| crystal | space group | theory | remark | result |
|---|---|---|---|---|
| BaFe₂NdO₅ | Pmma | HSE06 | 4f levels left out | computed least direct gap 1.84 eV |
| Tl2PbMgBr6 | P21/c | r²SCAN+rVV10 | - | mean Bader basin volume (Tl) 31.2 Å³; mean Bader basin volume (Pb) 24.6 Å³; mean Bader basin volume (Mg) 6.0 Å³; mean Bader basin volume (Br) 37.3 Å³ |
| GeTi | Cmcm | r2SCAN | - | field gradient Vzz (Ti) -1.17 ×10²¹ V/m²; field gradient's asymmetry (Ti) 0.42; quadrupole coupling size (Ti) 6.97 MHz; highest NQR line (Ti) 1.47 MHz; field gradient Vzz (Ge) -5.68 ×10²¹ V/m²; field gradient's asymmetry (Ge) 0.70 |
| Ca₃Ga₄In₂ | C2/m | r2SCAN | - | reflectance (450 nm) 59 %; reflectance (550 nm) 59 %; reflectance (633 nm) 59 %; reflectance (650 nm) 59 % |
| RuY₃Zn | Fmmm | r2SCAN | - | quadrupole coupling size (Zn) 0.863 MHz; highest NQR line (Zn) 0.233 MHz |
| perovskite gadolinium scandium oxide | - | r2SCAN | - | electron density of states mass 4.4 m_e; effective density of conduction states at 300 K 2.4e+20 per cm³; distance to the next conduction band of its spin 0.08 eV; hole mass 2.2 m_e; hole density of states mass 2.9 m_e; effective density of valence states at 300 K 1.3e+20 per cm³ |
| BaMgAl2Sn | Imm2 | r2SCAN | - | unscreened plasma energy of free electrons 2.48 eV; least unscreened plasma energy over polarisations 2.05 eV; lowest plasmon 11.56 eV; sunlight absorbed by an opaque piece 46 %; daylight through a 10 nm film 18 %; width of hyperbolic range 0.00 eV |
| CaCuScTe₃ | P2₁/m | HSE06 | - | computed least direct gap 0.89 eV; computed band gap with spin-orbit coupling 0.68 eV; computed least direct gap with spin-orbit coupling 0.71 eV |